DFT results

Pu2Pt2Pb (P4/mbm) by r2SCAN -> enthalpy of formation -0.96 eV/atom
NbTiW4CN5 (Pm, No. 6) by HSE06 -> enthalpy of formation -0.68 eV/atom
K2Au2ZrTe4 (C222, No. 21) by PBEsol -> enthalpy of formation -0.62 eV/atom
V5WRu4 (P4/mmm, No. 123) by r²SCAN+rVV10 -> enthalpy of formation -0.27 eV/atom